Simulation summary

Crystal, Case, Method, Remark, Binding energy (positive if bound) relative to interstitial H 4.9 Å into the amorphous InGa3Zn2O8 (Fermi level at the VBM of amorphous InGa3Zn2O8) [eV], Binding energy (positive if bound) relative to interstitial H 4.9 Å into the amorphous InGa3Zn2O8 (Fermi level at mid-gap of amorphous InGa3Zn2O8) [eV], Binding energy (positive if bound) relative to interstitial H 4.9 Å into the amorphous InGa3Zn2O8 (Fermi level at the CBM of amorphous InGa3Zn2O8) [eV]
defect complex of an oxygen vacancy and an added hydrogen atom near the a-HfO2/a-InGa3Zn2O8 heterointerface, 1.4 Å into the amorphous InGa3Zn2O8 from interface 1, HSE06 hybrid DFT, one site in one model; includes a wider rearrangement of the stack; a lower structure may be missing; the passivant doesn't stay bonded at the defect; its depth differs with its charge; not checked against measurements, -0.36, -0.36, -0.36